{"compound": "polar orthorhombic ZrO₂ (space group 29) with a cation-site Ge fraction of 6.25%", "system": "(111) film at +1% biaxial strain, one quasi-random Zr30Ge2O64 cell", "method": "r2SCAN+rVV10", "effective coordination number of Ge": 5.5, "mean bond length of Ge [Å]": 1.917, "effective coordination number of Zr": 6.4, "mean bond length of Zr [Å]": 2.136, "effective coordination number of O": 3.2, "mean bond length of O [Å]": 2.117}